Computed values

Within r²SCAN, K2MgH4 [I4/mmm] is found to have a lowest optical-branch frequency at the BZ center (negative for an imaginary mode) of 114.9 1/cm.
Within WC, SrLiAs [P63/mmc] is found to have a computed direct band gap of 1.234 eV.
SnCaSe2 [C2/m] was studied in r²SCAN, where its cell volume per atom equals 26.8 Å³ per atom.
SnCdCu2Se3Te [Cm] (ε_biax = -1.5% in the (010) plane) was studied in PET-OMAD-S+D3(BJ) (machine-learned potential) (remark: without LO-TO splitting), where its highest Γ-point phonon frequency equals 234 1/cm.
Within MACE-MPA-0 (machine-learned potential), Mg2Cd3S4Te [R3m] (on the lattice of Mg2Zn3S4Te) (remark: without LO-TO splitting) is found to have a highest Γ-point phonon frequency of 431 1/cm.
PbGe4C [P3m1] was studied in DFT-LDA, where its formation energy equals 0.48 eV per atom.
Within RPA@r2SCAN, Al2Co3Hf [P4/mmm] is found to have a formation energy of -0.40 eV per atom.
Al3GaN3As [Cm] (at p = 4 GPa) was studied in DFT-LDA, where its cell volume per atom equals 12.6 Å³ per atom.